Computed values

At the ωB97M-V//ωB97X-D3(BJ) level, the gas-phase DEA reaction ScOF + e⁻ → ScO + F⁻ (remark: not checked against measurements) shows a thermodynamic threshold energy at 0 K of 2.76 eV.

At the B2GP-PLYP-D3(BJ)//ωB97X-D3(BJ) level, gaseous mmp (name: 1-methoxy-2-methyl-2-propoxyl radical) shows an adiabatic electron affinity of 1.99 eV.